Relaxed structures from a DFT study of these cases:
- an O vacancy with added 2 H near the interface of amorphous Al2O3 on ZnO(11-20)
- an O vacancy near the interface of amorphous Al2O3 on ZnO(11-20)

They can include metastable forms and reference structures, such as a clean host or a free molecule. Learned potentials proposed many of the starting structures, and made any amorphous part.

A periodic cell (Al50H2O138Zn64, charge +2), relaxed in r2SCAN:
254
Lattice="11.2082 0 0 0 10.4233 0 0 0 24.4161" pbc="T T T"
Zn 7.532 2.71 0.256
O 3.927 7.173 0.519
O 9.681 1.752 0.58
Zn 3.818 5.174 0.625
O 7.567 10.072 0.593
Zn 9.56 10.216 0.59
O 7.552 4.627 0.681
Zn 1.865 2.629 0.802
O 1.86 4.623 0.764
O 9.466 7.292 0.848
Zn 1.974 7.92 0.783
Zn 7.633 7.961 0.848
O 1.986 9.825 0.782
Zn 3.73 0.081 0.942
O 3.781 2.088 0.851
Zn 9.305 5.265 0.958
O 6.726 2.103 2.179
Zn 6.642 5.217 2.244
Zn 6.727 0.148 2.298
Zn 10.341 2.534 2.256
O 4.732 4.663 2.285
Zn 4.821 7.815 2.259
O 4.878 9.806 2.329
O 10.38 9.78 2.339
Zn 1.029 10.407 2.34
O 1.032 1.972 2.389
Zn 4.883 2.698 2.396
O 10.401 4.532 2.388
O 1.113 7.191 2.439
O 6.678 7.213 2.37
Zn 1.03 5.24 2.474
Zn 10.467 7.826 2.453
Zn 7.617 2.644 3.84
O 3.903 1.977 3.942
O 9.473 1.978 3.935
O 7.583 4.615 3.923
Zn 3.871 5.24 3.948
O 3.901 7.216 3.908
O 7.616 9.799 3.88
Zn 3.9 10.415 3.941
Zn 2.024 2.579 3.976
O 2.022 4.559 4.01
Zn 9.458 5.183 4.014
O 9.483 7.164 4.032
Zn 2.035 7.846 4.031
Zn 7.616 7.815 3.982
O 2.027 9.815 3.972
Zn 9.48 10.421 3.953
Zn 6.705 -0.001 5.499
O 6.711 1.98 5.5
Zn 4.842 2.602 5.548
Zn 10.431 2.583 5.539
Zn 4.833 7.805 5.54
O 4.844 9.78 5.544
O 1.09 1.961 5.603
O 4.82 4.58 5.554
O 10.423 4.563 5.627
Zn 1.082 5.19 5.613
Zn 6.691 5.207 5.551
O 1.087 7.167 5.634
O 6.697 7.183 5.622
Zn 10.422 7.792 5.638
O 10.431 9.771 5.566
Zn 1.084 10.407 5.579
Zn 7.664 2.586 7.096
O 7.657 9.767 7.098
Zn 3.898 10.396 7.134
O 3.912 1.951 7.168
O 9.527 1.952 7.196
Zn 2.042 2.571 7.204
O 2.034 4.55 7.228
O 7.641 4.562 7.173
Zn 3.898 5.186 7.169
Zn 9.508 5.182 7.249
O 3.898 7.163 7.175
Zn 2.025 7.785 7.239
Zn 7.637 7.797 7.227
O 2.039 9.76 7.191
Zn 9.519 10.391 7.188
O 9.501 7.159 7.29
Zn 4.889 2.568 8.742
O 4.871 9.758 8.74
Zn 6.73 10.399 8.685
O 6.762 1.956 8.758
Zn 10.472 2.576 8.786
O 4.864 4.545 8.789
Zn 1.09 5.161 8.817
Zn 6.725 5.194 8.77
Zn 4.862 7.785 8.756
O 10.456 9.746 8.81
Zn 1.101 10.381 8.788
O 1.125 1.939 8.855
O 10.428 4.557 8.913
O 1.078 7.135 8.877
O 6.731 7.164 8.914
Zn 10.421 7.774 8.902
O 7.762 9.689 10.206
Zn 7.72 2.633 10.306
O 3.884 7.093 10.349
Zn 3.888 10.387 10.299
O 3.97 1.939 10.37
O 2.034 4.491 10.432
O 7.656 4.613 10.419
Zn 3.906 5.115 10.371
Zn 2.03 7.768 10.446
O 2.047 9.73 10.389
Zn 9.587 10.405 10.438
O 9.587 1.984 10.469
Zn 2.094 2.492 10.461
Zn 7.703 7.75 10.51
Zn 9.563 5.122 10.575
O 9.562 7.11 10.635
Zn 6.801 10.286 11.748
O 6.724 1.818 11.887
O 4.934 9.719 11.861
Zn 10.671 2.413 12.05
Zn 4.828 2.503 12.033
Zn 6.707 5.209 12.041
Zn 4.727 7.71 11.95
O 4.845 4.525 12.073
Zn 1.278 5.059 12.094
O 10.525 9.818 12.061
Zn 1.238 10.278 12.122
O 1.349 1.824 12.2
O 1.213 7.124 12.233
Zn 10.489 7.816 12.176
O 10.453 4.446 12.329
O 6.606 7.193 12.377
O 7.959 9.485 13.114
O 7.691 3.995 13.184
O 2.699 9.369 13.201
Al 7.636 2.271 13.322
O 3.825 1.536 13.435
O 9.282 1.579 13.407
O 2.46 4.142 13.441
O 3.725 6.765 13.423
Al 4.224 10.23 13.457
Al 3.998 5.012 13.605
Al 2.252 7.735 13.613
Al 9.209 4.631 13.731
H 11.194 5.372 13.663
H 9.079 6.188 13.786
Al 6.958 8.222 13.828
Al 9.599 9.941 13.759
Al 2.22 2.315 13.867
O 10.044 8.187 14.09
O 0.583 2.872 14.438
O 0.467 5.703 14.444
O 5.701 9.579 14.361
O 11.081 0.235 14.574
O 6.668 1.832 14.729
Al 10.387 1.913 14.843
O 4.944 4.229 14.873
O 9.481 3.648 15.146
Al 11.033 7.229 15.124
O 1.343 8.166 15.136
Al 1.372 4.327 15.34
O 7.354 7.383 15.35
Al 6.845 0.16 15.359
O 8.6 10.284 15.481
O 2.426 0.473 15.615
Al 1.015 9.904 15.692
O 2.563 2.993 15.806
O 2.784 5.527 15.778
Al 6.143 3.141 15.864
Al 3.827 4.151 16.317
O 6.896 4.787 16.331
O 4.872 7.699 16.322
Al 6.138 6.415 16.515
O 10.176 1.761 16.612
O 10.194 6.723 16.564
Al 8.593 7.453 16.655
Al 10.068 3.512 16.81
O 0.371 4.433 16.846
Al 3.173 1.507 16.867
O 4.687 2.662 16.929
Al 3.403 6.753 17.012
O 6.291 10.391 17.001
Al 9.473 0.113 17.074
O 7.265 2.534 17.234
O 11.141 9.71 17.174
O 4.658 5.424 17.474
Al 4.991 9.09 17.64
O 1.716 6.863 17.747
O 8.788 8.841 17.727
O 3.874 0.02 17.812
Al 7.476 4.18 17.871
O 7.303 6.848 17.85
Al 0.192 5.934 17.991
O 9.203 4.355 18.122
Al 6.985 1.118 18.236
O 2.166 1.625 18.428
O 3.91 7.85 18.483
O 8.666 0.714 18.609
O 2.836 4.184 18.82
Al 11.094 9.013 18.838
Al 7.608 8.263 18.944
Al 1.355 3.077 19.12
Al 4.558 4.509 19.051
O 10.653 7.282 19.106
Al 2.81 0.152 19.206
O 6.31 4.112 19.196
Al 2.368 7.67 19.195
O 6.132 9.209 19.157
O 1.622 9.25 19.31
O 10.891 2.384 19.368
O 0.394 4.743 19.369
Al 9.986 3.943 19.759
O 6.275 1.476 19.918
Al 9.693 1.251 20.076
O 10.384 9.936 20.176
O 8.644 2.771 20.269
O 2.171 6.632 20.507
O 8.143 7.753 20.514
Al 5.692 10.295 20.512
Al 6.982 3.113 20.562
Al 2.382 4.824 20.717
Al 9.786 6.96 20.666
O 3.895 10.325 20.659
O 4.236 4.747 20.779
O 1.82 3.07 20.868
O 9.482 5.224 20.905
O 6.881 4.396 21.796
O 11.039 7.639 21.76
O 6.643 9.662 21.852
O 1.376 0.187 22.015
O 10.134 1.175 21.951
Al 10.879 9.928 21.952
Al 5.301 5.094 22.137
Al 1.655 1.991 22.207
O 5.457 6.855 22.153
Al 1.599 7.097 22.173
Al 7.099 7.792 22.151
O 1.86 5.274 22.395
Al 3.12 10.123 22.361
Al 8.664 4.943 22.527
O 2.925 8.283 22.532
O 3.3 1.588 22.728
O 8.494 6.797 22.771
O 8.766 3.28 23.076
Al 10.113 2.267 23.36
Al 4.571 7.933 23.421
O 10.166 9.228 23.438
O 0.667 2.8 23.479
O 4.623 4.178 23.509
O 6.126 1.584 23.615
O 10.292 5.308 23.599
Al 10.224 7.37 23.568
O 4.514 9.818 23.573
Al 6.36 10.173 23.623
Al 4.555 2.402 23.682
Al 0.836 5.058 23.78
O 6.389 8.253 23.827
O 0.862 6.982 23.922

A periodic cell (Al50H2O138Zn64, charge +2), relaxed in r2SCAN:
254
Lattice="11.2082 0 0 0 10.4233 0 0 0 24.4161" pbc="T T T"
Zn 7.537 2.696 0.279
O 3.936 7.162 0.537
O 9.692 1.735 0.591
Zn 3.833 5.162 0.635
O 7.574 10.054 0.626
Zn 9.568 10.199 0.602
O 7.555 4.606 0.712
Zn 1.876 2.62 0.818
O 1.875 4.611 0.766
Zn 1.982 7.908 0.79
O 1.996 9.814 0.799
O 3.791 2.082 0.87
O 9.479 7.271 0.86
Zn 7.648 7.94 0.868
Zn 3.739 0.073 0.972
Zn 9.312 5.244 0.953
O 6.727 2.086 2.203
Zn 6.732 0.133 2.332
Zn 10.346 2.522 2.266
O 4.732 4.653 2.305
Zn 6.643 5.206 2.266
Zn 4.824 7.805 2.281
O 1.038 1.961 2.4
Zn 4.887 2.688 2.422
O 10.411 4.519 2.387
O 1.125 7.179 2.45
O 6.681 7.203 2.386
O 4.88 9.796 2.363
O 10.386 9.768 2.355
Zn 1.036 10.395 2.356
Zn 1.039 5.227 2.478
Zn 10.479 7.813 2.459
O 9.472 1.965 3.939
Zn 7.614 2.63 3.864
O 7.582 4.601 3.941
O 3.909 7.209 3.936
O 7.613 9.792 3.925
O 3.903 1.969 3.967
Zn 2.025 2.572 3.991
O 2.022 4.553 4.023
Zn 3.871 5.232 3.97
Zn 9.458 5.172 4.005
O 9.486 7.153 4.031
Zn 2.043 7.838 4.043
Zn 7.619 7.807 3.994
O 2.03 9.808 3.994
Zn 3.905 10.407 3.981
Zn 9.48 10.411 3.965
O 6.704 1.968 5.52
Zn 10.426 2.575 5.542
Zn 6.702 10.412 5.549
O 1.086 1.956 5.615
Zn 4.837 2.596 5.577
O 4.811 4.577 5.584
O 10.423 4.553 5.613
Zn 1.081 5.183 5.63
Zn 6.683 5.198 5.561
O 1.097 7.162 5.648
O 6.696 7.176 5.627
Zn 4.832 7.8 5.574
Zn 10.432 7.784 5.628
O 4.838 9.775 5.596
O 10.428 9.763 5.583
Zn 1.084 10.402 5.598
Zn 7.647 2.569 7.126
O 9.514 1.938 7.191
O 3.903 1.951 7.196
Zn 2.035 2.575 7.213
O 7.627 4.547 7.181
Zn 3.886 5.187 7.201
Zn 9.495 5.169 7.225
O 3.907 7.166 7.221
Zn 2.034 7.788 7.248
Zn 7.643 7.789 7.223
O 2.03 9.764 7.218
O 7.638 9.764 7.173
Zn 3.895 10.395 7.193
Zn 9.506 10.383 7.197
O 2.024 4.553 7.251
O 9.507 7.149 7.273
O 6.729 1.932 8.775
Zn 4.865 2.576 8.778
Zn 10.463 2.571 8.774
O 4.817 4.555 8.841
Zn 6.683 5.176 8.766
Zn 4.861 7.789 8.812
O 10.439 9.729 8.829
O 4.837 9.763 8.825
Zn 1.088 10.393 8.812
Zn 6.704 10.378 8.773
O 1.12 1.951 8.869
O 10.437 4.547 8.861
Zn 1.103 5.159 8.865
O 1.122 7.142 8.905
O 6.728 7.152 8.885
Zn 10.458 7.753 8.862
Zn 7.681 2.599 10.332
O 9.539 1.928 10.419
O 3.959 1.953 10.415
O 7.618 4.572 10.386
Zn 3.897 5.17 10.448
Zn 2.125 7.774 10.448
O 2.011 9.736 10.42
O 7.668 9.668 10.37
Zn 3.869 10.394 10.4
Zn 9.503 10.381 10.411
Zn 2.096 2.577 10.451
O 2.018 4.566 10.519
Zn 9.513 5.083 10.497
O 3.994 7.155 10.487
Zn 7.694 7.701 10.472
O 9.568 7.089 10.572
Zn 6.737 10.253 11.944
O 6.735 1.829 11.955
Zn 10.609 2.379 11.987
Zn 10.569 7.849 12.017
O 4.859 9.764 12.039
O 1.298 1.852 12.14
Zn 4.851 2.54 12.055
O 10.419 4.358 12.119
O 4.87 4.568 12.129
Zn 6.799 5.121 12.095
Zn 4.926 7.749 12.113
O 10.387 9.798 12.097
Zn 1.124 10.319 12.102
Zn 1.063 5.099 12.187
O 1.191 7.156 12.21
O 6.858 7.142 12.349
O 7.925 4.018 13.191
O 2.522 9.432 13.214
O 9.274 1.499 13.428
O 3.717 1.644 13.413
Al 7.684 2.325 13.376
O 2.388 4.246 13.445
O 3.728 6.841 13.45
H 8.838 6.14 13.509
O 7.696 9.517 13.525
Al 3.978 10.343 13.548
Al 3.966 5.069 13.628
Al 2.211 7.762 13.566
Al 9.577 4.658 13.734
Al 7.938 7.663 13.745
Al 2.145 2.438 13.76
Al 9.539 10.014 13.821
O 9.766 8.111 14.015
O 0.508 2.872 14.349
O 0.044 5.541 14.307
O 11.099 0.189 14.569
O 6.682 1.76 14.721
O 5.241 9.754 14.676
Al 10.379 1.88 14.875
O 4.916 4.214 14.858
Al 10.909 7.105 15.006
O 1.179 8.089 15.029
H 5.052 8.89 15.149
O 9.461 3.584 15.165
Al 1.261 4.393 15.219
Al 6.931 10.417 15.227
O 7.472 7.286 15.421
O 8.713 10.322 15.565
O 2.48 0.301 15.684
O 2.477 2.972 15.737
O 2.747 5.546 15.707
Al 1.005 9.829 15.694
Al 6.1 3.061 15.86
Al 3.753 4.12 16.261
O 4.909 7.697 16.254
O 6.871 4.718 16.358
Al 6.172 6.368 16.521
O 10.201 6.741 16.563
O 10.28 1.762 16.66
Al 3.152 1.471 16.847
Al 10.1 3.513 16.807
O 0.371 4.474 16.801
Al 8.617 7.429 16.801
O 4.62 2.645 16.888
O 6.407 10.232 16.949
Al 3.415 6.743 16.969
Al 9.54 0.131 17.14
O 7.202 2.432 17.236
O 11.177 9.689 17.201
O 4.628 5.413 17.429
O 1.761 6.872 17.735
Al 5.051 9.107 17.663
O 8.844 8.825 17.837
O 3.971 0.061 17.869
Al 7.471 4.054 17.86
O 7.252 6.883 17.905
Al 0.237 5.938 17.969
O 9.187 4.298 18.116
Al 6.988 0.997 18.227
O 2.164 1.602 18.419
O 3.966 7.844 18.438
O 8.69 0.717 18.64
O 2.838 4.169 18.817
Al 11.13 8.996 18.862
Al 4.561 4.496 19.021
Al 7.612 8.279 19.009
Al 1.366 3.055 19.132
O 10.695 7.261 19.111
Al 2.848 0.158 19.219
O 6.304 4.081 19.179
Al 2.43 7.666 19.186
O 6.163 9.262 19.197
O 0.396 4.722 19.33
O 1.673 9.239 19.315
O 10.911 2.367 19.419
Al 9.993 3.929 19.755
O 6.293 1.462 19.928
Al 9.703 1.242 20.113
O 10.419 9.925 20.196
O 8.655 2.768 20.29
O 2.203 6.627 20.497
Al 6.984 3.096 20.552
O 8.167 7.745 20.556
Al 5.701 10.317 20.565
Al 2.413 4.815 20.715
Al 9.816 6.947 20.665
O 3.905 10.326 20.694
O 4.26 4.748 20.76
O 1.851 3.061 20.874
O 9.503 5.216 20.904
O 6.891 4.384 21.785
O 11.056 7.622 21.768
O 6.656 9.655 21.888
O 1.383 0.184 22.044
O 10.126 1.154 21.979
Al 10.89 9.916 21.975
Al 5.314 5.084 22.131
Al 1.67 1.989 22.22
O 5.468 6.846 22.169
Al 1.616 7.085 22.172
Al 7.114 7.778 22.185
O 1.875 5.265 22.387
Al 3.125 10.116 22.39
Al 8.673 4.928 22.52
O 2.937 8.273 22.543
O 3.309 1.582 22.752
O 8.494 6.768 22.803
O 8.771 3.277 23.098
Al 10.117 2.26 23.374
Al 4.58 7.922 23.44
O 0.672 2.803 23.481
O 4.633 4.17 23.507
O 10.176 9.203 23.453
O 6.134 1.57 23.64
O 10.309 5.296 23.6
Al 10.239 7.345 23.58
O 4.521 9.806 23.601
Al 4.567 2.395 23.702
Al 6.368 10.16 23.657
Al 0.853 5.037 23.776
O 0.881 6.965 23.925
O 6.396 8.239 23.853

A periodic cell (Al50H2O138Zn64), relaxed in r2SCAN:
254
Lattice="11.2082 0 0 0 10.4233 0 0 0 24.4161" pbc="T T T"
Zn 7.529 2.703 0.271
O 3.939 7.173 0.538
O 9.646 1.729 0.603
Zn 3.829 5.172 0.643
O 7.561 10.059 0.602
Zn 9.553 10.194 0.585
O 7.545 4.606 0.741
Zn 1.853 2.627 0.806
O 1.866 4.637 0.788
Zn 1.993 7.937 0.788
Zn 7.641 7.943 0.84
O 1.988 9.837 0.807
Zn 3.736 0.087 0.948
O 3.773 2.094 0.868
Zn 9.299 5.255 0.935
O 9.476 7.289 0.857
O 6.713 2.105 2.203
Zn 10.331 2.546 2.249
Zn 6.725 0.153 2.301
O 4.722 4.677 2.32
Zn 6.631 5.23 2.278
Zn 4.823 7.831 2.273
O 10.38 9.787 2.341
Zn 1.024 0.006 2.354
O 1.023 1.992 2.409
Zn 4.876 2.711 2.409
O 10.4 4.544 2.384
O 1.127 7.204 2.447
O 6.679 7.227 2.373
Zn 10.48 7.834 2.446
O 4.872 9.82 2.35
Zn 1.026 5.251 2.495
Zn 9.473 0.022 3.948
O 9.462 1.999 3.927
Zn 7.604 2.664 3.857
O 7.576 4.634 3.947
O 3.909 7.244 3.928
O 7.609 9.825 3.896
Zn 3.899 0.022 3.963
O 3.898 2.006 3.963
Zn 2.023 2.611 3.982
O 2.018 4.59 4.032
Zn 9.45 5.206 4.002
Zn 3.867 5.269 3.984
O 9.486 7.186 4.019
Zn 7.62 7.843 3.978
Zn 2.045 7.874 4.038
O 2.027 9.842 3.98
Zn 6.7 0.032 5.524
O 6.701 2.011 5.512
Zn 10.42 2.617 5.527
Zn 1.079 0.02 5.585
O 1.08 1.996 5.595
Zn 4.837 2.641 5.574
O 4.807 4.621 5.593
O 10.422 4.595 5.604
Zn 1.078 5.228 5.642
Zn 6.68 5.242 5.572
O 1.1 7.205 5.637
O 6.7 7.218 5.606
Zn 4.836 7.843 5.571
Zn 10.435 7.826 5.618
O 4.838 9.818 5.566
O 10.426 9.803 5.556
Zn 7.646 2.617 7.129
O 7.648 9.808 7.123
Zn 3.894 0.019 7.171
Zn 9.512 0.002 7.186
O 3.903 2 7.183
O 9.511 1.981 7.162
Zn 2.036 2.624 7.188
O 2.026 4.599 7.248
O 7.629 4.593 7.175
Zn 3.892 5.234 7.23
Zn 9.497 5.212 7.232
O 3.914 7.211 7.202
O 9.517 7.191 7.249
Zn 2.043 7.832 7.247
Zn 7.652 7.836 7.211
O 2.033 9.806 7.182
Zn 6.711 0.008 8.734
Zn 1.099 0.004 8.799
O 1.115 1.989 8.817
O 6.728 1.986 8.76
Zn 4.87 2.628 8.78
Zn 10.454 2.613 8.759
Zn 6.692 5.219 8.787
O 6.747 7.193 8.847
Zn 4.878 7.831 8.811
O 4.851 9.805 8.763
O 10.453 9.769 8.791
O 4.821 4.603 8.852
O 10.444 4.589 8.85
Zn 1.111 5.207 8.885
O 1.135 7.186 8.886
Zn 10.468 7.793 8.854
O 7.669 9.735 10.285
Zn 3.918 0.014 10.375
O 9.506 1.948 10.357
O 3.986 2.002 10.409
Zn 2.133 2.644 10.361
Zn 7.648 2.624 10.368
O 7.623 4.596 10.381
Zn 2.169 7.79 10.444
O 2.071 9.757 10.35
Zn 9.504 10.392 10.404
O 2.043 4.618 10.512
Zn 9.511 5.124 10.507
Zn 3.939 5.2 10.527
O 9.577 7.133 10.531
O 4.03 7.176 10.454
Zn 7.689 7.774 10.463
Zn 10.56 2.389 11.925
O 4.883 9.743 11.942
O 1.256 1.888 11.983
O 6.747 1.861 12.01
Zn 10.588 7.9 11.979
O 10.511 9.863 12.021
Zn 1.218 10.333 12.047
Zn 6.748 10.275 11.953
Zn 4.866 2.598 12.112
O 10.49 4.374 12.074
Zn 6.784 5.154 12.131
Zn 4.955 7.738 12.148
O 4.878 4.592 12.187
Zn 1.135 5.161 12.239
O 1.197 7.222 12.172
O 6.908 7.151 12.242
O 8.003 4.054 13.121
O 7.985 9.416 13.13
O 2.576 9.504 13.21
O 3.666 1.622 13.325
O 3.635 6.856 13.325
O 9.323 1.529 13.386
Al 7.734 2.379 13.418
O 2.448 4.219 13.437
H 8.92 6.164 13.391
Al 2.123 2.452 13.487
Al 2.217 7.841 13.54
Al 4.11 10.344 13.527
Al 8.072 7.696 13.6
Al 9.646 4.681 13.68
Al 9.579 10.018 13.742
Al 4.015 5.137 13.801
O 9.909 8.098 13.949
H 5.667 6.118 14.182
O 0.118 5.515 14.285
O 0.621 2.801 14.353
O 5.446 9.942 14.52
O 11.084 0.179 14.574
O 6.816 1.907 14.827
Al 10.423 1.882 14.847
O 4.83 3.949 14.886
Al 10.99 7.093 14.979
O 1.226 8.114 15.028
O 9.516 3.592 15.089
Al 6.816 0.156 15.35
Al 1.305 4.303 15.278
O 7.657 7.377 15.32
O 8.604 10.27 15.459
O 2.878 5.54 15.585
Al 6.163 6.448 15.677
Al 0.99 9.838 15.714
O 2.432 0.317 15.8
Al 6.126 3.141 15.944
O 2.393 3.018 16.084
O 6.805 4.876 16.216
Al 3.77 4.047 16.338
O 5.011 7.64 16.322
O 10.268 6.748 16.529
O 10.159 1.735 16.605
Al 9.97 3.49 16.8
O 0.281 4.437 16.777
Al 8.662 7.347 16.795
Al 3.13 1.475 16.938
O 4.662 2.579 17.009
Al 3.505 6.68 16.977
O 6.383 0.009 17.061
Al 9.425 0.077 17.069
O 11.093 9.676 17.186
O 7.265 2.762 17.334
O 4.452 5.257 17.527
Al 5.051 9.074 17.615
O 1.765 6.747 17.688
O 8.719 8.804 17.768
O 3.963 0.011 17.903
Al 7.397 4.626 17.87
Al 0.203 5.881 17.925
O 7.556 6.58 18.006
O 9.172 4.393 18.113
Al 7.012 1.263 18.197
O 3.901 7.834 18.402
O 8.664 0.739 18.6
O 2.152 1.538 18.55
Al 11.112 9.008 18.842
O 2.767 4.092 19.009
Al 7.599 8.12 18.982
Al 4.497 4.427 19.086
O 10.682 7.271 19.076
Al 2.374 7.581 19.127
Al 2.846 0.067 19.234
Al 1.32 3.008 19.184
O 6.28 4.211 19.232
O 6.128 9.062 19.181
O 0.352 4.722 19.337
O 1.641 9.17 19.31
O 10.852 2.365 19.351
Al 9.954 3.938 19.715
O 6.279 1.477 19.902
Al 9.671 1.245 20.065
O 10.394 9.93 20.181
O 8.645 2.768 20.315
Al 6.976 3.141 20.499
O 2.187 6.594 20.496
Al 5.725 10.258 20.456
Al 9.833 6.931 20.62
O 8.188 7.738 20.576
O 3.928 10.275 20.695
O 4.227 4.676 20.847
Al 2.371 4.765 20.751
O 9.48 5.218 20.904
O 1.68 3.054 20.97
O 6.896 4.366 21.816
O 11.044 7.604 21.76
O 6.643 9.653 21.852
Al 10.872 9.917 21.95
O 1.384 0.13 22.044
O 10.138 1.162 21.973
Al 1.62 7.092 22.146
Al 5.317 5.066 22.153
O 5.471 6.828 22.174
Al 7.116 7.775 22.162
Al 1.629 1.93 22.258
O 1.878 5.283 22.43
Al 3.145 10.098 22.362
Al 8.653 4.926 22.501
O 2.948 8.258 22.544
O 3.299 1.566 22.743
O 8.464 6.753 22.839
O 8.796 3.301 23.137
Al 10.114 2.244 23.386
Al 4.584 7.915 23.426
O 10.145 9.205 23.427
O 0.67 2.694 23.563
O 4.647 4.168 23.551
O 10.323 5.32 23.612
Al 10.216 7.35 23.559
O 4.516 9.802 23.6
Al 6.359 10.164 23.618
O 6.121 1.571 23.651
Al 4.552 2.392 23.694
Al 0.861 5.138 23.821
O 6.393 8.249 23.831
O 0.875 7.018 23.928
